| Crystal | Space group | Method | Remark | Lowest optical phonon frequency at Γ (imaginary shown as negative) [cm^-1] |
|---|---|---|---|---|
| hexagonal OsO₂F₄ | P6₁ | PET-OMAD-S+D3(BJ) (machine-learned potential) | - | 12.37 |
| cubic K₂TiPoO₆ | Fm3̄m | PET-MAD-S 1.6 (machine-learned potential) | - | 133.8 |
| tetragonal La₂FeGaC | P4/mmm | HSE | doubtful | 46.32 |
| tetragonal PtNiCu₃Al₅ | P4mm | r²SCAN | - | 64.12 |
| Sc3Ni2Cd | P4/mmm | PET-OMat-S (machine-learned potential) | - | 76.98 |
| monoclinic Ba₂BiNbO₆ | C2/m | SevenNet-0+D3(BJ) (machine-learned potential) | - | 57.69 |
| tetragonal NbPt₂Co | P4/mmm | SevenNet-0 (machine-learned potential) | - | 57.78 |
| hexagonal Fe₂Ni₇ | P6̄2m | PET-OMat-S (machine-learned potential) | - | 46.97 |
| Au4Cu3 | Immm | SevenNet-l3i5 (machine-learned potential) | - | 40.83 |
| tetragonal RuNiPt₆ | I4/mmm | MACE-MPA-0 (machine-learned potential) | - | 79.31 |
| rhombohedral LiBiO₃ | R3c | MACE-MPA-0 (machine-learned potential) | - | 114.4 |
| tetragonal Mn₂GeSn | P4/mmm | GGA-PBEsol | not the ground state | -240.1 |
| trigonal CaMg₅As₄ | P3̄m1 | PET-MAD-S 1.6 (machine-learned potential) | - | 61.84 |
| monoclinic CsAgS₃ | C2/c | GGA-PBEsol | - | 32.66 |
| trigonal IrCo₄Ag | P3m1 | GGA-PBEsol | - | 48.38 |
| cubic RhCoZnAl | F4̄3m | GGA-PBEsol | - | 209.5 |
| monoclinic CoPt₄Ni₃Si₄ | Pm | SevenNet-0 (machine-learned potential) | - | 45.48 |
| triclinic Al₅GaAs₅Se | P1 | PET-OMat-S (machine-learned potential) | - | 60.36 |
| Sn2CdO2I2 | C2/m | vdW-DF-cx | - | 53.99 |
| tetragonal TiPt₂Al | P4/mmm | GGA-PBEsol | - | 79.20 |
| orthorhombic NiMo₅ | Cmmm | SevenNet-l3i5 (machine-learned potential) | - | 88.57 |
| trigonal PdPt₂NiGe₂ | P3m1 | MACE-MPA-0 (machine-learned potential) | - | 78.65 |
| trigonal Tl₂LiMnH₆ | P3̄m1 | DFT-LDA | - | -115.1 |
| tetragonal Mg₅Zr₄ | I4/mmm | GGA-PBEsol | - | 109.3 |